amorphous In-Ga-Zn-O (In:Ga:Zn = 4:1:1), O atom (neighbours In at 2.07 Å (which has 5 O), In at 2.10 Å (5 O), In at 2.12 Å (4 O), In at 2.53 Å (6 O); 2.79 Å from the defect) at an O vacancy holding two H (charge 0; as two H on metals; the missing O was bonded to 4 In; nearest metals In at 2.2 Å, In at 2.2 Å, In at 2.2 Å, In at 2.3 Å and In at 3.7 Å) / HSE06 on r2SCAN geometries (remark: such values missed their lab check; a learned potential made the glass; includes a lasting rearrangement of the glass) / C_Q(¹⁷O) 2.90 MHz / ηQ 0.64
a-InGaZnO4 at a low density of 5.24 g/cm³, O atom (bonded to 1 In and 2 Ga at 1.83 to 2.07 Å), non-defective cell, melt-quench realization 4 / HSE06 on r2SCAN geometries (remark: such values missed their lab check; a learned potential made the glass) / C_Q(¹⁷O) 4.93 MHz
a-In-Ga-O (cation ratio In:Ga = 2:1), O atom (bonded to 2 In and 1 Ga; 2.53 Å from the defect) at an O vacancy holding one H (charge -1; as H on metal; the missing O was bonded to 3 In and 1 Ga; nearest metals In at 1.7 Å, Ga at 2.2 Å, In at 2.2 Å, Ga at 2.5 Å and Ga at 3.5 Å) / HSE06 on r2SCAN geometries (remark: such values missed their lab check; a learned potential made the glass; metals trap two of the electrons, and in HSE06 such forms are almost never as stable as charge +1) / C_Q(¹⁷O) 5.91 MHz
amorphous In-Ga-Zn-O (In:Ga:Zn = 5:1:6), O atom (bonded to 2 In and 1 Zn; 3.66 Å from the defect) at an O vacancy (charge +2; the missing O was bonded to 2 In and 2 Zn; nearest metals In at 2.2 Å, Zn at 2.2 Å, Zn at 2.2 Å, In at 2.3 Å and Zn at 3.6 Å) / LAK on r2SCAN geometries (remark: such values missed their lab check; a learned potential made the glass; includes a lasting rearrangement of the glass; the sign means little, as η is near 1) / C_Q(¹⁷O) 3.11 MHz
amorphous In-Ga-Zn-O (In:Ga:Zn = 2:1:1), O atom (neighbours Ga at 1.97 Å (which has 5 O), Zn at 1.97 Å (4 O), In at 2.06 Å (4 O), In at 2.51 Å (4 O); 2.74 Å from the defect) at an O vacancy holding one H (charge +1; as H on metal; the missing O was bonded to 3 In and 1 Zn; nearest metals Zn at 1.9 Å, In at 2.1 Å, In at 2.5 Å, In at 2.6 Å and Zn at 3.5 Å) / r2SCAN (remark: such values missed their lab check; a learned potential made the glass; the sign means little, as η is near 1) / C_Q(¹⁷O) 3.56 MHz / ηQ 0.88
amorphous In-Ga-Zn-O (In:Ga:Zn = 2:1:2), O atom (bonded to 1 In, 1 Ga and 2 Zn at 1.85 to 2.38 Å), non-defective cell, melt-quench realization 1 / LAK on r2SCAN geometries (remark: such values missed their lab check; a learned potential made the glass) / C_Q(¹⁷O) 2.49 MHz
amorphous form of In2O3, O atom (bonded to 3 In; 3.75 Å from the defect) at interstitial H (charge -1; as H on metal; nearest metals In at 1.8 Å, In at 1.9 Å, In at 2.8 Å, In at 2.9 Å and In at 3.5 Å) / r2SCAN (remark: such values missed their lab check; a learned potential made the glass; usually not the lowest form at this charge) / C_Q(¹⁷O) 4.45 MHz / ηQ 0.32
amorphous In-Ga oxide (In:Ga = 1:1), O atom (bonded to 3 Ga at 1.83 to 1.88 Å), defect-free, quenched sample 2 / HSE06 on r2SCAN geometries (remark: such values missed their lab check; a learned potential made the glass) / C_Q(¹⁷O) 6.20 MHz